Simulation summary

ZnAgCu (I4mm, No. 107) / r2SCAN / ρλ product along [001]: 9.522 10⁻¹⁶ Ω m²
IrSbSe (Pmn2_1, No. 31) / PET-MAD-S 1.6 (machine-learned potential) / E_f: -0.53 eV per atom